First-principles data

1. AuInTe4 in C2/m, +3% (001) biaxial strain, out-of-plane dimension fixed: GGA-PBEsol (remark: without LO-TO splitting) highest-frequency Γ mode without LO–TO splitting 167 1/cm
2. Ba4RhAsCl2 in P2/m: r2SCAN+D3(BJ) (remark: doubtful) mean clamped-ion dielectric constant 6.444, static refractive index n(0) averaged over directions 2.538
3. Sc3GeSe2 in Immm, +3% uniaxial strain along [100]: rSCAN V/N 20.9 Å^3/atom
4. Ni2PtAl3 in Cmmm: r2SCAN meta-GGA heat of formation -0.77 eV atom⁻¹
5. Cs3Au2I in Immm: rev-vdW-DF2 theoretical energy band gap 2.71 eV
6. Ta6NiPt3 in Amm2, +1.5% biaxial strain in the (100) plane: optB88-vdW V/N 17.0 Å^3/atom
7. ZrSn3S7Se in P3m1: AK13 me* 0.88 mₑ
8. TiPtS2Se2 in C2/m, constrained to the SnPtS2Se2 lattice: PBEsol+DMFT largest screened d-shell local moment in the paramagnetic phase 0.000 μB, highest instantaneous on-site magnetic moment of the d electrons 1.412 μB